Calculated properties

| crystal | system | theory | remark | minimum P-Ru distance between adsorbate P and surface Ru [angstrom] |
|---|---|---|---|---|
| PH$_{3}$ adsorption complex on clean Ru(0001) | coverage 0.99 × 10¹⁴ cm⁻², molecular state | vdW-DF2 | at best metastable, as a reacted form is lower in r2SCAN+rVV10 | 2.37 |